Simulation summary

RPBE//rev-vdW-DF2 run on adlayer of iPr-amd on Al/Cu-terminated θ-CuAl2(101), 1.88 nm² cell, iPr-amd: N,N'-diisopropylacetamidinate (remark: not checked against measurements) finished: E_f/adsorbate (mean) at 0.5 per nm², gas references CH4, NH3 and H2 = 8.28 eV, E_f/adsorbate (mean) at 1.1 per nm², gas references CH4, NH3 and H2 = 8.43 eV, E_f/adsorbate (mean) at 1.6 per nm², gas references CH4, NH3 and H2 = 8.66 eV